hafnium tungsten titanium silicide HfWTi2Si4 in Pm, monoclinic | BLYP (remark: doubtful: it includes the strain energy of another functional's geometry) | formation energy -0.29 eV per atom
calcium aluminum germanide CaAlGe in P-6m2, hexagonal | DFT (PBEsol) | formation energy -0.47 eV per atom
sodium indium zirconium oxide NaInZr2O6 in P4/mmm, tetragonal | DFT (PBE) (remark: doubtful: it includes the strain energy of another functional's geometry) | formation energy -2.40 eV per atom
sodium gallium bismuth iodide NaGaBiI in P63mc, hexagonal | PET-OMAD-S (machine-learned potential) | formation energy 0.05 eV per atom
dinickel germanide (Ni2Ge) in P63/mmc, hexagonal | PET-OMat-S (machine-learned potential) | formation energy -0.28 eV per atom [lab value: Ni2Ge (Pnma): formation enthalpy -26.3 kcal/mol (298 K)]
copper manganese selenide CuMnSe2 in R-3m, rhombohedral | DFT-LDA (remark: doubtful: it includes the strain energy of another functional's geometry) | formation energy -0.08 eV per atom
lead cobalt zinc sulfide Pb2CoZnS4 in P4/mmm, tetragonal | DFT (PBEsol) | formation energy -0.23 eV per atom
Cd4Te3Se in P-43m, cubic | DFT-LDA | formation energy -0.39 eV per atom